DFT results

m-hafnium oxide, tin at the hafnium position next to carbon at the oxygen position (SnHf–CO), charge -1, spin 1/2, on the O site with 4 Hf at a mean 2.20 Å, about C1 symmetry, nucleus: C with 1 Sn at 2.06 Å and 3 Hf at 2.24 to 2.31 Å, part of the defect and with the most spin by HSE06 (remark: this charge is never the stable one) -> smallest-magnitude principal component of the carbon-13 HFC tensor -25.2 MHz, middle principal component of the carbon-13 HFC tensor (ordered by magnitude) -26.3 MHz, ¹³C hyperfine tensor eigenvalue with the largest absolute value 159 MHz, core-polarization contribution to the ¹³C isotropic hyperfine coupling constant -71.6 MHz